Computed values

With TM, we obtain for Ba₂SrRuS₆ (R3̄) a magnetization M of 0.36 μB/atom.

With LDA, we obtain for C₁₆H₈Br₂P₂O₂ (P2₁/c) (remark: doubtful: the cells may differ in a second way, such as a distortion that only some of them made, so their differences needn't come from the stated change) a directionally averaged hole effective mass (harmonic mean) of 0.680 m0.

With LDA, we obtain for AgIn2F7 (R-3m) a calculated E_g^dir of 0.667 eV.

With SevenNet-0 (machine-learned potential), we obtain for Hf₂Co (I4/mcm) a cell volume per atom of 17.9 Å3/atom.